Calculated properties

| crystal | case | theory | remark | segregation energy from a substitutional site in bulk Mo (negative if bound) (most stable site) [eV] |
|---|---|---|---|---|
| bcc Mo Σ11 (332)[1-10] symmetric tilt grain boundary containing Au | A = 0.93 nm² per solute | GGA-PBEsol | the same calculation in r2SCAN missed its lab check | -1.30 |